Calculated properties

According to rVV10+SOC, In2Al4N3Sb3 (P3m1) (under 4 GPa pressure) has a density of states within about 0.4 eV of the Fermi level of 0.283 states/eV per atom.

At the GGA-PBE level, Ba3TaZr2O9 (P4/mmm) (remark: doubtful) shows a density of states within about 0.4 eV of the Fermi level of 0.155 states/eV per atom.